{"formula": "monoclinic Al₂As₅B₄P", "sg": "Cm, No. 8", "case": "Si-for-As substitution (site 3 of 5), 1 of 15 replaced", "xc": "DFT-LDA", "remark": "doubtful: it includes the strain energy of another functional's geometry", "substitutional energy [eV]": 0.35}
{"formula": "rhombohedral moly disulfide", "case": "Ge-for-Mo substitution, 1 of 16 replaced", "xc": "DFT-LDA", "remark": "doubtful: it includes the strain energy of another functional's geometry", "substitutional energy [eV]": 5.28}
{"formula": "trigonal BaCa₂MgO₈Si₂", "sg": "P3̄, No. 147", "case": "Ag-for-Ca substitution, 1 of 6 replaced", "xc": "DFT (PBEsol)", "substitutional energy [eV]": 7.65}
{"formula": "trigonal Hf₂Nb₂S₁₀Zr", "sg": "P3m1, No. 156", "case": "vanadium-for-Nb substitution (site 1 of 2), 1 of 6 replaced", "xc": "r2SCAN meta-GGA", "remark": "doubtful: it includes the strain energy of another functional's geometry", "substitutional energy [eV]": 0.07}